Compound; Symmetry; System; Functional; Result
LiBiTe2; R-3m, no. 166; -; TASK; calculated direct gap Eg,dir 1.955 eV
ZrRuC; P-62m; -; PET-OMAD-S (machine-learned potential); incompressibility 254 GPa
TiTaNb2Mo4; R-3m, no. 166; cell parameters taken from TiTaW2Mo4; HSE06 hybrid DFT; calculated E_gap 0.00 eV
SnGe3Se4; P3m1, no. 156; -; HSE06 hybrid DFT; calculated direct gap Eg,dir 1.277 eV
RuCuGa2; P4/mmm; -; r2SCAN meta-GGA; ΔEf -0.21 eV atom⁻¹
manganese aluminum germanide; I4mm, no. 107; -; BEEF-vdW; ΔEf -0.18 eV atom⁻¹
KRb2Sc3Te6; Cm, no. 8; -; GGA-PBEsol; "GH 18.65 GPa; aggregate Young's modulus Y (VRH) 46.95 GPa; highest zone-center phonon frequency of the computed cell 239.0 cm⁻¹; enthalpy of mixing ΔH_mix from the R3m end members RbScTe2 and KScTe2 1.803 meV atom⁻¹; Poisson's ratio (Hill) 0.259; isotropic aggregate VP 3.479 km s⁻¹"
CdIn2PbO6; R3, no. 146; -; r2SCAN meta-GGA; conduction-band effective mass 0.16 m_e
titanium orthosilicate; I-4, no. 82; -; HSE06 hybrid DFT; calculated E_gap 5.91 eV
AgGa2AsS2; I-4m2, no. 119; -; PET-MAD-S 1.6 (machine-learned potential); volume per atom 22.2 Å3/atom
Ba3NiO4; R-3c, no. 167; -; r2SCAN meta-GGA; net magnetic moment μ 0.25 μB/atom
Ti3FeAl4; P4/mmm; -; vdW-DF-C09; DOS within ~0.2 eV of EF 0.943 states/eV per atom